Calculated properties

Compound & Symmetry & Case & Theory & Remark & Result \\
\hline
NaLaSn2O6 & Imm2 & - & r2SCAN meta-GGA & doubtful & harmonic mean of the directional hole effective masses 1.810 m_0 \\
NaLiCu2S2 & Immm & - & r2SCAN meta-GGA & - & harmonic mean of the directional hole effective masses 1.164 m_0 \\
In3AlGa2N6 & P31m & [0001] axis strained uniaxially by +3% & DFT (PBEsol) & - & harmonic mean of the directional hole effective masses 0.178 m_0; E_strain 9.942 meV/atom; uniaxial stress σ (positive in tension) 8.121 GPa \\
WMoSe2Te2 & P-6m2 & -1.2% equibiaxial strain in (0001) & DFT-LDA & - & harmonic mean of the directional hole effective masses 0.570 m_0; E_strain 4.371 meV/atom; mean in-plane stress (negative in compression) -2.586 GPa \\
BaSrHfTiO6 & P4/nmm & -2.25% equibiaxial strain in (001) & DFT-LDA & doubtful & harmonic mean of the directional hole effective masses 1.318 m_0 \\
ScLuTa2O8 & P2 & +1.5% uniaxial strain along [001] & DFT (PBE) & - & harmonic mean of the directional hole effective masses 2.422 m_0; E_strain 1.626 meV/atom; uniaxial stress σ (positive in tension) 3.011 GPa \\
ZnSiN2 & R3m & - & TPSS & - & harmonic mean of the directional hole effective masses 0.567 m_0 \\
Sr2ZrTiO6 & Amm2 & - & DFT-LDA & doubtful & harmonic mean of the directional hole effective masses 1.380 m_0 \\